Crystal  Case  Functional  Bond length from Cr to ammonia [Å]  Bond length from Cr to water [Å]
aqueous [Cr(NH3)3(H2O)3]³⁺  octahedral, quartet  B3LYP-D4/C-PCM with no outer waters  2.051  2.042